1. (001)-cut slab of alpha-PbO2-type GeO2 (Pbcn) with 2 cationic layers and vacuum on both sides, indexed on a 4.3 × 5.3 × 4.8 Å cell, bare: LDA on r2SCAN+rVV10 geometries (remark: not checked against measurements; the film left that phase as it relaxed, and what it became depends on the search) surface excess energy per unit area relative to the parent crystal, averaged over both sides 1.196 J/m², excess energy over the rutile-type (P42/mnm) bulk crystal 946.5 meV per cation, abs. face-to-face vacuum-level offset 0.00 eV
2. zinc-blende SiGe, Ge self-interstitial (Ge(i)), an ordered alloy, net spin 0 μB at charge +2 and 1 μB at charge +1: DD-r2SCAN + one-dimensional multiphonon theory with HSE06 coupling (remark: one charge is never the lowest (negative U); from an extrapolated curve; other routes probably dominate; depends on where the coupling is taken; such values missed their lab check badly, and real capture can be far faster) σ_n (direct multiphonon, 300 K, q = +2) 1.7e-18 cm²